Simulation summary

compound, space group, case, functional, remark, result
(10-10) CuAu2Y3Mg3 surface, P-62m, 6.5 Å thick film, HSE06, -, vacuum work function 3.04 eV
AuPtFe2, P4/mmm, -, SevenNet-l3i5 (machine-learned potential), -, bulk modulus B_0 261 GPa
(11-20) GeSi5C2 surface, P3m1, 6.7 Å thick film, HSEsol, doubtful: this k-mesh is coarse for a metal, electron affinity χ 4.45 eV
FeZrScSiGe, Cm, -, MS0, doubtful: it includes the strain energy of another functional's geometry, mixing energy relative to ScZrFeGe2 and ScZrFeSi2 in the C2/m structure 2.549 meV per atom
Pt2SnZrS8, P3m1, -, r2SCAN+rVV10, -, theoretical widest gap in the density of states around E_F 0.390 eV; theoretical energy gap between occupied and unoccupied states 0.390 eV
Al2Ga2Mg, I4/mmm, "point defect Al_Mg^{×}, 45-atom supercell", HSE06, doubtful, density of states N(E) averaged over approximately E_F ± 0.4 eV 0.244 states/eV per atom
(100) ZnCo2Sc2 surface, Immm, 11.8 Å thick film, HSE06, -, vacuum work function 3.73 eV
ilmenite-type NbLiO3, R-3, "point defect Gd_Nb, substituted fraction x = 1/8", PBEsol, -, net μ_spin per cell 7 μ_B; largest local spin magnetic moment μ_spin 6.719 μ_B